First-principles data

Crystal	Functional	Remark	Rh-C distance in the transition state (breaking bond) [Å]	C-H distance in the transition state (forming bond) [Å]	Magnitude of the transition state's imaginary frequency (rigid slab) [cm-1]	Net Bader charge on the adsorbate in the transition state [e]	Zero-point correction to the forward barrier [eV]
reaction Rh(CH3)F5* + H* → RhF5* + CH4* on the Rh(111) surface	rev-vdW-DF2	the saddle is only one stage's, and another may be higher; a much lower path may exist; DFT didn't follow the whole path	2.13	1.59	829	-1.22	0.00